DFT results

Q: What does the RPA on formation and cohesion (on r2SCAN's orbitals) give for Hf₃Y₅N₈ (R-3m, rhombohedral)?
A: The RPA energy of formation ΔE_f is -1.89 eV per atom and the RPA cohesive energy is 6.80 eV per atom.